Computed values

With SCAN, we obtain for TaNb2Pd6Al3 (Cmmm, no. 65) (remark: doubtful: it includes the strain energy of another functional's geometry) an E_mix (ref. NbPd2Al and TaPd2Al, both P4/mmm) of -0.949 meV per atom.